Simulation summary

| Compound | Space group | Functional | Result |
|---|---|---|---|
| Ag2CaF8Rh | P2/m | r²SCAN | G-modulus 17.7 GPa; modulus of elasticity 46.0 GPa; ν 0.30; crystallographic density D_x 5.06 g/cc; hydrostatic bulk modulus 26.7 GPa; universal anisotropy factor A_U 3.0 |
| Ca3GeTe4 | Pmn2_1 | r2SCAN+rVV10 | E_above_hull 38 meV per atom; cohesive energy of the solid 4.01 eV atom⁻¹; crystallographic density D_x 4.66 g/cc; energy of formation including the spin-orbit interaction -1.415 eV atom⁻¹ |